DFT results

| Compound | System | Theory | Remark | Energy required to break the bond at T = 0 K [eV] |
|---|---|---|---|---|
| gas-phase dissociation MoMe(CO) → Mo(CO) + CH3 | - | ωB97M-V//ωB97X-D3(BJ) | not checked against measurements | 2.72 |
| the gas-phase dissociation CrI → Cr + I | - | r²SCAN-D4//ωB97X-D3(BJ) | not checked against measurements; includes a large, rough spin-orbit shift | 2.60 |
| O atom loss from gaseous TeO2Cl2 to form TeOCl2 | - | B2GP-PLYP-D3(BJ)//ωB97X-D3(BJ) | not checked against measurements | 1.92 |
| gas-phase dissociation GeCl2(py) → GeCl2 + pyridine | py: pyridine | r²SCAN-D4//ωB97X-D3(BJ) | not checked against measurements | 1.03 |
| reaction CF3SH(g) → CF3(g) + SH(g) | parent molecule: trifluoromethanethiol | B2GP-PLYP-D3(BJ)//ωB97X-D3(BJ) | not checked against measurements | 3.15 |
| gas-phase dissociation InMeI → InI + CH3 | - | ωB97M-V//ωB97X-D3(BJ) | not checked against measurements | 0.69 |
| Br atom loss from gaseous GeH2Br to form GeH2 | - | PBE0-D3(BJ)//ωB97X-D3(BJ) | not checked against measurements | 2.61 |
| H atom loss from gaseous CHClI to form CClI | - | r²SCAN-D4//ωB97X-D3(BJ) | not checked against measurements | 3.84 |